Simulation summary

At the r²SCAN level, a neutral Se vacancy (site 5 of 5) in a sheet of TiSn4Se10 (30-atom cell) shows an E_vac − E_F of 5.16 eV.

At the MS-PBEl level, a (001)-oriented film of Bi2CSc2Ti2 (about 15 Å thick (on the ordered crystal's own axes)) shows an E_vac − E_F of 2.95 eV.

According to PBEsol, the Ta8Ti(100) surface (I4/mmm) (9.8 Å film) has an E_vac − E_F of 3.90 eV.

According to LDA, the AlAu8(101) surface (I4/mmm) (3.6 Å film) has an E_vac − E_F of 5.36 eV.

At the r²SCAN level, the C40 Si2Ta(11-20) surface (7.9 Å film) shows an E_vac − E_F of 4.31 eV. Experimentally, Si2Ta (P6222) has a work function of 4.71 eV (298 K).

At the PBEsol level, the (100) surface of AuAsTe (C2/m) (17.7 Å film) shows an E_vac − E_F of 4.58 eV.

According to PBEsol, the Hf2RuTa(110) surface (P4/mmm) (11.3 Å film) has an E_vac − E_F of 4.28 eV.

According to PBEsol, a (001)-oriented film of Ca8Mg2Rh (about 13 Å thick (on the ordered crystal's own axes), with Ba for the outermost Ca) has an E_vac − E_F of 2.60 eV.